First-principles data

Q: What does r2SCAN+SOC give for the (010) facet of ScAuSnS2Se (#63) (t_film = 7.0 Å) (remark: doubtful: it includes the strain energy of another functional's geometry)?
A: The E_surf is 0.25 J/m^2.

Task: estimate the MACE-MPA-0 (machine-learned potential) result for the (010) facet of double perovskite Sr2InNbO6 (#14) (t_film = 8.6 Å).
Answer: E_surf 1.01 J/m^2

Task: estimate the r2SCAN result for a two-dimensional (2D) nanosheet of HfTiSnS6 (#8) (layer count 3).
Answer: calculated minimum direct energy gap 1.062 eV

Q: What does PET-OMat-S (machine-learned potential) give for the (100) facet of SrRhGe3 (#107) (t_film = 8.8 Å)?
A: The E_surf is 0.73 J/m^2.

Task: estimate the SevenNet-l3i5 (machine-learned potential) result for the (100) facet of STO (SrTiO3) (#11) (t_film = 10.8 Å).
Answer: E_surf 0.81 J/m^2

Task: estimate the PET-OMat-S (machine-learned potential) result for the Ge_Sn defect in Mg6GaSn (#123) (1 of 8 replaced).
Answer: substitutional energy 0.19 eV

Q: What does r2SCAN give for Y3Zn11 (#12)?
A: The lattice parameter along the a axis is 13.51 angstrom, the b-axis lattice constant is 8.852 angstrom and the lattice parameter c is 4.322 angstrom.

Task: estimate the PBEsol result for Ba4SbBr5 (C2/m) (remark: without LO-TO splitting).
Answer: highest optical phonon frequency at Γ 122 cm-1

Task: estimate the MS0 result for the (100) surface of Rb2PdP2 (Cmcm) (13.0 Å film).
Answer: EA 1.63 eV

Task: estimate the LDA result for the (11-20) facet of RbNbCl6 (#166) (t_film = 19.2 Å).
Answer: EA 5.43 eV

Task: estimate the PBEsol result for the Se_S defect (site 2 of 3) in vanadium sesquisulfide (V2S3) (#2) (1 of 18 replaced).
Answer: average DOS within approximately ±0.4 eV of the Fermi level 0.608 states/eV per atom, spin polarisation of the electronic states near the Fermi level 14.55 %, total magnetization of the cell 5.959 μB and maximum spin magnetic moment on a single atom 1.467 μB

Task: estimate the MACE-MPA-0 (machine-learned potential) result for ScAuIn (#187).
Answer: cell volume per atom 21.0 Å³ per atom

Q: What does PBEsol give for the (001) surface of V2Pt (Fmmm) (17.6 Å film)?
A: The average DOS within approximately ±0.2 eV of the Fermi level is 1.345 states/eV per atom.

Task: estimate the r2SCAN result for the Y_Sc^0 defect (site 3 of 5) in YSc5InN7 (#8) (28-atom supercell).
Answer: mean outward NN displacement Δr around the defect 0.072 angstrom and largest atomic shift in the host crystal 0.097 angstrom

Q: What does r2SCAN give for the (11-20) surface of AuSn2Sb (R3m) (4.1 Å film)?
A: The calculated E_gap is 0.00 eV.

Q: What does r2SCAN give for the (100) facet of Mg2Au3Ag3 (#71) (t_film = 9.6 Å) (remark: doubtful)?
A: The average DOS within approximately ±0.2 eV of the Fermi level is 0.314 states/eV per atom.